Computed values

At the DFT-r2SCAN level, an O atom (bonded to 1 In, 1 Ga and 2 Zn; 2.25 Å from the defect) at interstitial H (charge -1; as H on metal; nearest metals Zn at 1.6 Å, Ga at 2.0 Å, Zn at 2.2 Å, Zn at 2.8 Å and Ga at 2.9 Å) in InGaZnO$_{4}$ (amorphous, quench rate = 3 K/ps) (remark: not checked against measurements; a learned potential made the glass; usually not the lowest form at this charge; without the cell's charged background, about 0.2 eV higher per unit of positive charge; with the core hole its sign may differ) shows an initial-state contribution to the O 1s binding energy shift from the average over O atoms in the defect-free film of 0.51 eV and an initial-state ΔBE(O 1s) vs. the same atom without the defect of -0.12 eV.